quartz (silicon(IV) oxide) [P3221, No. 154], substitutional phosphorus impurity at the silicon site next to a substitutional phosphorus impurity at the silicon site, total magnetic moment 0 μB for q = +2 and 1 μB for q = +1; DFT-r2SCAN (remark: one charge is never the lowest (negative U); the pair isn't bound at some charges; such values missed their lab check); Franck–Condon energy EFC in final charge state +2, from the ground-state geometry of initial charge state +1 3.60 eV
periclase (magnesium monoxide), substitutional titanium impurity at the magnesium site next to a substitutional aluminum impurity at the magnesium site, charge 0, spin 3/2, about C2v symmetry, nucleus: Ti with 6 O at 2.23 to 2.24 Å, part of the defect and with the most spin; PBEsol on HSE06 geometries (remark: not a gapped ground state in this method); spin-up minus spin-down electron count in the atom's Voronoi cell 1.952 electrons
loss of one H atom from adsorbed HCOOH to the Ru(10-15) surface, leaving HCOO* and H*, at a CO precoverage of 8.9 per nm², in-plane cell area 1.35 nm²; rev-vdW-DF2 (remark: this method missed its lab check on clean surfaces' barriers; the search may have missed a lower arrangement of the layer; any barrier to entering the layer is left out); energy of the activated complex relative to the reactant in the gas phase -0.38 eV
stack of ZrO2 (monoclinic, (010) orientation) between TiN(001) electrodes with its oxygen content raised by 5.5 atoms/nm², O atom (bonded to 2 Ti at 1.94 to 2.07 Å and 1 Zr at 2.01 Å; 2.7 Å from the defect's centre; 1.7 Å into the monoclinic ZrO2(010) from the electrode's outer plane) at F on O's site (2.0 Å into the monoclinic ZrO2(010) from the electrode's outer plane) in a stack; LAK ΔSCF on r2SCAN geometries (remark: atoms' shifts narrowly missed their lab check; one small model of the interface; the oxide's binding energies are probably too high); Fermi-level-referenced O 1s binding energy (calibrated with one measured line) 529.80 eV
solid Fe(C5H4tBu)(P5), molecular crystal, space group Pnma, Z = 12; rev-vdW-DF2 (remark: this method missed its lab check on differences between like compounds; this functional's sublimation energies depend on the pseudopotentials); electronic sublimation energy (no vibrational corrections) 117.5 kJ/mol; sublimation enthalpy at 298 K, estimated as the static lattice energy magnitude minus 2RT 112.6 kJ/mol; energy required to separate the crystal into isolated molecules frozen at their crystal geometry 118.4 kJ/mol; energy of the gas-phase optimised molecule relative to the isolated molecule in its crystal conformation -0.8 kJ/mol
amorphous In-Ga-Zn oxide (In:Ga:Zn = 5:1:3), O atom (bonded to 4 In; to 4 In and 1 Zn without the defect; 3.47 Å from the defect) at an O vacancy holding two H (charge 0; as two H on metals; the missing O was bonded to 2 In and 2 Zn; nearest metals In at 2.1 Å, Zn at 2.3 Å, In at 2.4 Å, Zn at 2.6 Å and Zn at 3.7 Å); LAK on r2SCAN geometries (remark: such values missed their lab check; a learned potential made the glass); ¹⁷O quadrupole coupling C_Q (eQV_zz/h) 2.17 MHz
a-InGaO (In:Ga = 1:5), O atom (bonded to 3 Ga; 3.52 Å from the defect) at interstitial H (charge -1; as a hydroxyl; nearest metals Ga at 2.3 Å, Ga at 2.8 Å, Ga at 2.8 Å, Ga at 2.8 Å and Ga at 3.2 Å); HSE06 on r2SCAN geometries (remark: such values missed their lab check; a learned potential made the glass; the structure isn't a minimum in HSE06; metals trap two of the electrons, and in HSE06 such forms are almost never as stable as charge +1); ¹⁷O quadrupole coupling C_Q (eQV_zz/h) 5.74 MHz
CoCp2 adsorbed on bare hexagonal La2O3(0001), adsorbed as the whole molecule, 0.83 per square nanometre; r2SCAN+rVV10; surface preparation energy (distortion to the adsorption geometry) 0.26 eV; adsorbate deformation energy 0.01 eV; interaction energy (E_int) of the distorted fragments, adsorbate and surface -1.05 eV; ΔEc,nl on adsorption (nonlocal dispersion term) -0.45 eV
tetragonal P42/nmc Hf0.5Zr0.5O2 with Cr substituting 12.5% of the cation sites and charge-compensating vacancies on 3.12% of the O sites, zero external stress, random alloy modelled by one Hf14Zr14Cr4O62 SQS; r2SCAN+rVV10 (remark: the tetragonal cell is distorted, and is tetragonal only on average); mean interatomic distance from Hf to its bonded neighbors 2.129 Å
beta-Ga2O3 [C2/m], Al on Ga's site next to Ge on Ga's site, charge +1, on the Ga site with 6 O at 1.94 to 2.07 Å and the Ga site with 4 O at 1.84 to 1.87 Å, atom: Ge with 4 O at 1.77 to 1.78 Å, part of the defect; PBEsol ΔSCF on r2SCAN geometries (remark: such values missed their lab check); ΔEB(Ge 2p) relative to Ge_Ga (q = +1) 0.00 eV
monoclinic ZrO2 [P21/c], Ge on Zr's site next to Mg on Zr's site, charge -1, spin 1/2, about C1 symmetry, nucleus: Zr with 7 O at 2.05 to 2.31 Å, 3.64 Å from the atom with the most spin; PBEsol on HSE06 geometries (remark: this charge is never the stable one); CQ(⁹¹Zr) -30.3 MHz; spin-up minus spin-down electron count in the atom's Voronoi cell 0.002 electrons
platinum dialuminide [Fm-3m, No. 225], freestanding [110]-oriented nanowire, 0.56 nm in diameter,, Al4Pt2 per period, 6 atoms in total; DFT-r2SCAN (remark: partly reconstructed from the ideal cut); density of states at the Fermi level 0.691 states/(eV atom)
amorphous mixed oxide of indium, gallium and zinc in the atomic proportions 1:3:6, O atom (bonded to 1 Ga and 3 Zn at 1.85 to 2.45 Å), defect-free, melt-quenched sample 8; r2SCAN with semicore states (remark: such values missed their lab check; a learned potential made the glass); ¹⁷O quadrupole coupling C_Q (eQV_zz/h) 2.58 MHz
Nb monomer on Cu(100); DFT-PBEsol (remark: the same calculation in r2SCAN+rVV10 missed its lab check on barriers); hopping barrier along the easiest diffusion direction 0.653 eV; energy barrier for the exchange mechanism with a surface atom 0.604 eV
wet chemical oxidation of the Si-Sn bond in SiGeSn (cluster model SiH3-SnH3) by HO2⁻ in water, 3 additional explicit water molecules, 1 M etchant, stepwise oxidation; ωB97M-V/C-PCM//B3LYP-D4 (remark: this method missed its lab check; no saddle was found, so a constrained structure stands in for it; in ωB97M-V/SMD it lies below a neighboring minimum, so is no barrier from that side); ΔG‡(TS2) with respect to the separated reactants for Si–Sn bond scission at 25 °C 8.4 kJ/mol
molybdenum hemicarbide [Pbcn, No. 60], vacancy-mediated chromium diffusion, replacing molybdenum, paired with a molybdenum vacancy, with a < c < b; PBEsol on r2SCAN geometries (remark: not checked against measurements; activation energies built on it missed their lab check); migration barrier Em (∥ [100]) 2.80 eV; upper bound on the migration barrier within the (010) plane 2.81 eV; upper-bound activation energy for migration in three dimensions 2.85 eV; highest saddle-point energy for solute jumps, relative to the most stable solute–vacancy pair 2.53 eV
Si(001)-(2×1):H surface, band of the bend of SiH bonded to three Si (4 modes per cell) at the reacting site after the step H* + H* → H2(g) (with one atom from each of two neighbouring top atoms that aren't dimerised (SiH-H and SiH-H); each site atom also has an outer H), in-plane cell area of 2.4 nm²; rev-vdW-DF2 (remark: not checked against measurements; the product may have lower forms); IR band intensity per simulation cell (electric field along the surface normal) 0.4 km/mol
o-hafnium(IV) oxide [Pca21, No. 29], substitutional lutetium impurity at the hafnium site, charge 0, spin 1/2, about C1 symmetry, nucleus: Hf with 7 O at 2.05 to 2.20 Å, 3.17 Å from the atom with the most spin; r2SCAN on HSE06 geometries (remark: a lower, rearranged state exists; the defect's images may have set the spin's place; the electron may be partly the host's own); spin-up minus spin-down electron count in the atom's Voronoi cell -0.006 electrons
a-InGaO (In:Ga = 1:2), In atom (neighbours O at 2.07, 2.08, 2.09, 2.10 and 2.59 Å; nearest metal Ga at 3.14 Å; 2.73 Å from the defect) at interstitial H (charge +1; as a hydroxyl; nearest metals Ga at 2.3 Å, Ga at 2.7 Å, In at 2.7 Å, Ga at 2.8 Å and Ga at 2.9 Å); r2SCAN ΔSCF (remark: not checked against measurements; a learned potential made the glass; includes a lasting rearrangement of the glass; without the cell's charged background, about 0.2 eV higher per unit of positive charge); In 3d chemical shift in binding energy, referenced to the average of all In sites in the defect-free film 0.26 eV
gaseous IrO2Br, name: bromodioxoiridium; binary-encounter-Bethe (BEB) theory on G0W0 levels//ωB97X-D3(BJ) (remark: not checked against measurements); total ionisation cross section σ_ion for 100 eV electrons 11.8 Å²; total ionisation cross section σ_ion for 200 eV electrons 9.69 Å²; total ionisation cross section σ_ion for 500 eV electrons 5.87 Å²; total ionisation cross section σ_ion for 1000 eV electrons 3.61 Å²
pristine Mo(110) slab, band of the bend of SiH bonded to three Mo (the lower in wavenumber of 2 such; 2 modes per cell) at the reacting site after the step Si2H6 → SiH3* + SiH3*, in-plane cell area of 1.1 nm²; r2SCAN+rVV10 (remark: not checked against measurements; the product may have lower forms); IR band intensity per simulation cell (electric field along the surface normal) 0.1 km/mol
oxygen-deficient ferroelectric o-phase Hf0.5Zr0.5O2 (Pca2_1), uncompensated, O-site vacancy fraction 1.56%, (001) film, equibiaxial strain +2%, one SQS realization (Hf16Zr16O63), lowest unconstrained path found for polarization switching in 32 f.u.; HSE06 on r2SCAN+rVV10 geometries (remark: the saddle is unconfirmed); calculated electronic band gap (at the transition state) 2.37 eV
reaction CoCp(CO)2(g) + 1/2 CH3CH(CH3)OH(g) → Co(s) + CpH(g) + 1/2 CH3C(CH3)O(g) + 2 CO(g); ωB97M(2) with measured sublimation enthalpies (remark: the same calculation in ωB97M-V missed its lab check); enthalpy of reaction at 298 K 3.27 eV
polar orthorhombic (Pca21) Hf0.5Zr0.5O2 with Ti on 12.5% of the cation sites, (111) film, equibiaxial strain 0%, one SQS realization (Hf14Zr14Ti4O64), lowest unconstrained path found for polarization switching in 32 f.u.; DFT-r2SCAN (remark: not checked against measurements; may be too low); ΔEsw (switching barrier) 24.7 meV per formula unit
solid Fe(C8H7)(C5H5) (C8H7 has SMILES CC#Cc1ccc[cH-]1), P-1 phase, molecular solid, 4 formula units in each primitive cell; r2SCAN-D4//rev-vdW-DF2 (remark: the same calculation in rev-vdW-DF2 missed its lab check on differences between like compounds; melting and decomposition are ignored; this method overstates metal-organics' vapor pressures, on average over tenfold); log10 VP (Pa, 25 °C) 0.8; log10 VP (Pa, 75 °C) 3.0; log10 VP (Pa, 125 °C) 4.6; solid–vapour equilibrium temperature at 1 Torr 327 K
amorphous mixed oxide of indium, gallium and zinc in the atomic proportions 1:4:1, O atom (bonded to 1 Ga and 2 Zn; 3.62 Å from the defect) at interstitial H (charge -1; as H on metal; nearest metals In at 1.8 Å, Ga at 2.2 Å, Ga at 2.5 Å, Ga at 2.7 Å and In at 2.8 Å); HSE06 on r2SCAN geometries (remark: such values missed their lab check; a learned potential made the glass; usually not the lowest form at this charge; includes a lasting rearrangement of the glass); ¹⁷O quadrupole coupling C_Q (eQV_zz/h) 3.87 MHz
magnesium aluminium oxide [Fd-3m, No. 227], spinel, (111)[11-2] shear, all other stress components relaxed; HSE06 on r2SCAN geometries (remark: past the first instability in r2SCAN; on a coarse k-mesh that may miss the band edges); band-gap energy at the highest point of the r2SCAN stress–strain curve 5.66 eV
amorphous InGaZnO4 quenched at 3 K/ps, In atom (bonded to 6 O at 2.12 to 2.24 Å), defect-free, melt-quenched sample 6; LAK on r2SCAN geometries (remark: such values missed their lab check, which had only other elements; a learned potential made the glass; the sign means little, as η is near 1); ¹¹⁵In NQCC (C_Q) 85 MHz
Cl diffusion along the coincidence interface of Cu(111) with Ta-terminated rock-salt TaN(111), matched at 13:9 surface cells, rotated by 13.9°, TaN strained by -2.3% and -2.3%; RPBE (remark: the same calculation in r2SCAN missed its lab check; an idealized interface); excess energy of Cl on a substitutional site over the most favorable Cl configuration there 0.24 eV; energy of substitutional Cl paired with an Cu-site vacancy, relative to the lowest-energy Cl state there 0.00 eV
hydroxylated α-Al2O3 (0001) facet with bridge-bonded OH at a surface concentration of 15.3/nm², C atom (bonded to 2 H, O and C; one of 5 alike) of intact adsorbed Nb(OEt)5, surface coverage 0.73 nm⁻²; HSE06 ΔSCF on r2SCAN+rVV10 geometries (remark: its lab check passed, but had no case like this); EB(C 1s) (adsorbate-free surface E_vac = 0, calibrated to one experimental line) 290.81 eV
RuO2(110)-supported Zn_2 cluster (bare support), lowest-lying isomer found, unreacted with the support; DFT-PBEsol (remark: the same calculation in r2SCAN+rVV10 missed its lab check; the slab's magnetism may be an artefact); average adatom–adatom binding energy per atom of the cluster, isolated-adatom reference (positive = attractive) 0.59 eV; adatom detachment energy (one atom, final state an isolated adatom) 1.17 eV; excess energy per atom relative to the bulk metal -0.20 eV; Eb = (E_slab + n E_atom − E_cluster/slab)/n 1.79 eV
ZrSiO4 [I41/amd], N on O's site next to N on O's site, charge +1, spin 1/2, about C1 symmetry, nucleus: O with 1 Si at 1.61 Å and 2 Zr at 2.15 to 2.31 Å, 2.83 Å from the atom with the most spin; DFT-HSE06 (remark: a lower, rearranged state exists); isotropic hyperfine interaction with the oxygen-17 nucleus -3.53 MHz; electron–nuclear dipolar coupling constant T for ¹⁷O (A∥ = A_iso + 2T) -2.73 MHz; ¹⁷O CQ -2.79 MHz; η_EFG 0.88; spin-up minus spin-down electron count in the atom's Voronoi cell 0.014 electrons; net s-electron spin within the atom's projector augmented-wave sphere 0.001 electrons